Relaxed structures from a DFT study of AlH2Cl adsorbed on Al/Ru-terminated RuAl(110)

They can include metastable forms and reference structures, such as a clean host or a free molecule. Learned potentials proposed many of the starting structures, and made any amorphous part.

A slab (Al33ClH2Ru32), relaxed in rev-vdW-DF2 with the first 32 atoms held:
68
Lattice="10.3674 0 0 -3.4558 9.7744 0 0 0 22.5" pbc="T T F"
Ru 0.864 1.222 6
Al 3.456 1.222 6
Ru 6.048 1.222 6
Al 8.639 1.222 6
Al 0 3.665 6
Ru 2.592 3.665 6
Al 5.184 3.665 6
Ru 7.776 3.665 6
Ru -0.864 6.109 6
Al 1.728 6.109 6
Ru 4.32 6.109 6
Al 6.912 6.109 6
Al -1.728 8.553 6
Ru 0.864 8.553 6
Al 3.456 8.553 6
Ru 6.048 8.553 6
Al 0 0 8.116
Ru 2.592 0 8.116
Al 5.184 0 8.116
Ru 7.776 0 8.116
Ru -0.864 2.444 8.116
Al 1.728 2.444 8.116
Ru 4.32 2.444 8.116
Al 6.912 2.444 8.116
Al -1.728 4.887 8.116
Ru 0.864 4.887 8.116
Al 3.456 4.887 8.116
Ru 6.048 4.887 8.116
Ru -2.592 7.331 8.116
Al 0 7.331 8.116
Ru 2.592 7.331 8.116
Al 5.184 7.331 8.116
Ru 0.856 1.224 10.219
Al 3.456 1.222 10.201
Ru 6.049 1.219 10.212
Al 8.636 1.217 10.209
Al 0 3.666 10.237
Ru 2.587 3.672 10.219
Al 5.184 3.665 10.214
Ru 7.781 3.659 10.219
Ru -0.856 6.106 10.219
Al 1.732 6.114 10.209
Ru 4.318 6.112 10.211
Al 6.911 6.109 10.2
Al -1.728 8.553 10.214
Ru 0.867 8.552 10.212
Al 3.456 8.553 10.22
Ru 6.045 8.553 10.211
Ru 2.618 0.006 12.291
Ru 7.779 0.005 12.296
Al 1.721 2.449 12.3
Ru 4.323 2.417 12.291
Al -1.721 4.882 12.3
Ru 6.045 4.915 12.291
Ru 2.588 7.326 12.296
Al 5.159 7.348 12.343
Ru 7.749 7.325 12.291
Al 1.752 9.758 12.343
Ru 9.464 2.389 12.427
Al 6.897 2.464 12.354
Ru 0.903 4.942 12.426
Al 3.47 4.867 12.354
Al -0.024 7.337 12.354
Al -3.432 9.769 12.354
H 9.218 2.042 14.035
H 1.137 5.295 14.035
Al 0.002 3.664 14.293
Cl 0.007 3.661 16.399

A slab (Al33ClH2Ru32), relaxed in rev-vdW-DF2 with the first 32 atoms held:
68
Lattice="10.3674 0 0 -3.4558 9.7744 0 0 0 22.5" pbc="T T F"
Ru 0.864 1.222 6
Al 3.456 1.222 6
Ru 6.048 1.222 6
Al 8.639 1.222 6
Al 0 3.665 6
Ru 2.592 3.665 6
Al 5.184 3.665 6
Ru 7.776 3.665 6
Ru -0.864 6.109 6
Al 1.728 6.109 6
Ru 4.32 6.109 6
Al 6.912 6.109 6
Al -1.728 8.553 6
Ru 0.864 8.553 6
Al 3.456 8.553 6
Ru 6.048 8.553 6
Al 0 0 8.116
Ru 2.592 0 8.116
Al 5.184 0 8.116
Ru 7.776 0 8.116
Ru -0.864 2.444 8.116
Al 1.728 2.444 8.116
Ru 4.32 2.444 8.116
Al 6.912 2.444 8.116
Al -1.728 4.887 8.116
Ru 0.864 4.887 8.116
Al 3.456 4.887 8.116
Ru 6.048 4.887 8.116
Ru -2.592 7.331 8.116
Al 0 7.331 8.116
Ru 2.592 7.331 8.116
Al 5.184 7.331 8.116
Ru 0.865 1.221 10.203
Al 3.464 1.198 10.2
Ru 6.049 1.221 10.239
Al 8.633 1.244 10.2
Ru 2.569 3.63 10.17
Al -0.023 3.664 10.2
Al 5.166 3.664 10.241
Ru 7.748 3.685 10.225
Ru -0.863 6.108 10.239
Al 1.734 6.09 10.241
Ru 4.321 6.108 10.223
Al 6.907 6.126 10.241
Ru 0.894 8.531 10.224
Al -1.703 8.553 10.199
Al 3.475 8.553 10.241
Ru 6.074 8.587 10.17
Al 3.35 4.735 12.218
Al 5.292 7.481 12.217
Al 0.017 0.024 12.327
Ru 7.796 0.102 12.304
Ru 4.301 2.34 12.303
Al 1.712 2.419 12.327
Ru 9.482 2.459 12.292
Ru 0.775 4.834 12.304
Ru -2.5 7.383 12.303
Ru -0.841 9.758 12.292
Al 6.859 2.543 12.388
Al 8.528 4.904 12.388
Al 0.114 7.313 12.387
Al 1.782 9.673 12.387
Ru 5.914 4.982 12.475
Ru 2.73 7.234 12.476
H 5.982 4.934 14.136
H 2.68 7.273 14.139
Al 4.326 6.105 14.232
Cl 4.338 6.098 16.34
